formula  space group  system  method  remark  result  expt.
AuBiAs  P213  neutral Bi interstitial, 24-atom cell  OFR2  -  N(E) within ~0.4 eV of E_F 0.388 states/eV per atom  -
tetragonal Fe15GaAl4  P4/mmm  -  HSE06 hybrid DFT  doubtful: it relaxed to a cell whose proportions differ from the given one's by over 8%  formation enthalpy -0.16 eV atom⁻¹  -
tetragonal BaLaCuO4  I4mm  Cd_Cu, substituted fraction x = 1/5  r2SCAN meta-GGA  -  lattice parameter a 3.911 Å; c lattice constant 13.30 Å; mean dopant–neighbour distance over the 6 closest atoms 2.195 Å; volume change per atom 3.593 %  -
trigonal Pd2Ga2Al  P-3m1  -  HSE06 hybrid DFT  doubtful: it includes the strain energy of another functional's geometry  formation enthalpy -0.77 eV atom⁻¹  -
trigonal diarsenic triselenide (As2Se3)  P-3m1  -  evGW0@PBEsol  -  calculated band gap E_g 0.75 eV  As2Se3 (amorphous): optical gap 1.7 eV (optical absorption edge)
orthorhombic Ga5NAs4  Imm2  neutral v_Ga (next to 1 N), 30 atoms per supercell  OFR2  -  N(E) within ~0.4 eV of E_F 0.270 states/eV per atom  -
trigonal NiSiP2  P3m1  -  DFT (PBEsol)  -  N(E) within ~0.4 eV of E_F 0.366 states/eV per atom  -
V5Sb4  I4/m  Mo substituting for V (12-fold site), 1 in 15  DFT-LDA  -  N(E) within ~0.4 eV of E_F 0.761 states/eV per atom  -